{"compound": "Zr6Pt16Al7", "space_group": "Fm-3m", "method": "r2SCAN meta-GGA", "bulk modulus [GPa]": 200}
{"compound": "Ba6Bi3O2", "space_group": "I4/mmm", "method": "r²SCAN+rVV10", "bulk modulus [GPa]": 34}
{"compound": "tetragonal Mg5La4Ca", "space_group": "#123", "method": "r2SCAN meta-GGA", "bulk modulus [GPa]": 32}
{"compound": "trigonal Au2Mn4CN", "space_group": "#164", "method": "r2SCAN meta-GGA", "bulk modulus [GPa]": 133}
{"compound": "hexagonal Ta5S8", "space_group": "#194", "method": "r2SCAN meta-GGA", "bulk modulus [GPa]": 104}
{"compound": "hexagonal In3Y5La", "space_group": "#193", "method": "r2SCAN meta-GGA", "bulk modulus [GPa]": 53}
{"compound": "triclinic WLaSr2O6", "space_group": "#2", "method": "r²SCAN+U", "bulk modulus [GPa]": 129}
{"compound": "tetragonal Ga4RhNi3La2", "space_group": "#115", "method": "r2SCAN meta-GGA", "bulk modulus [GPa]": 112}
{"compound": "monoclinic BiLa4AsSe2", "space_group": "#10", "method": "r²SCAN+rVV10", "bulk modulus [GPa]": 68}
{"compound": "tetragonal Zn5PdTi4", "space_group": "#123", "method": "r2SCAN meta-GGA", "bulk modulus [GPa]": 124}
{"compound": "triclinic Pt2PbO4", "space_group": "#2", "method": "r2SCAN meta-GGA", "bulk modulus [GPa]": 105}
{"compound": "KFeS2", "space_group": "C2/c", "method": "r2SCAN meta-GGA", "bulk modulus [GPa]": 21}
{"compound": "C4H12F2Ga2N2O8P2", "space_group": "P-1", "method": "r²SCAN+rVV10", "bulk modulus [GPa]": 46}
{"compound": "tetragonal In6ZrSc", "space_group": "#123", "method": "r2SCAN meta-GGA", "bulk modulus [GPa]": 73}
{"compound": "GeB2O3F2", "space_group": "P31m", "method": "r²SCAN+rVV10", "bulk modulus [GPa]": 76}
{"compound": "orthorhombic Mn3Hf2Ge4", "space_group": "#69", "method": "r2SCAN meta-GGA", "bulk modulus [GPa]": 140}
{"compound": "monoclinic TiMnSe3", "space_group": "#11", "method": "r²SCAN+rVV10", "bulk modulus [GPa]": 38}
{"compound": "hexagonal InNb4SiC2", "space_group": "#187", "method": "r2SCAN meta-GGA", "bulk modulus [GPa]": 187}
{"compound": "YSc2Al2", "space_group": "P4/mbm", "method": "r2SCAN meta-GGA", "bulk modulus [GPa]": 62}
{"compound": "orthorhombic Ga2Pt3Pd3", "space_group": "#47", "method": "r2SCAN meta-GGA", "bulk modulus [GPa]": 207}
{"compound": "hexagonal Al3AuCa3Si2", "space_group": "#189", "method": "r2SCAN meta-GGA", "bulk modulus [GPa]": 74}
{"compound": "orthorhombic Sn4PdRhSr2", "space_group": "#38", "method": "r2SCAN meta-GGA", "bulk modulus [GPa]": 59}
{"compound": "tetragonal Mn3V2", "space_group": "#139", "method": "r2SCAN meta-GGA", "bulk modulus [GPa]": 97}
{"compound": "tetragonal Pd2IrSc5", "space_group": "#140", "method": "r2SCAN meta-GGA", "bulk modulus [GPa]": 101}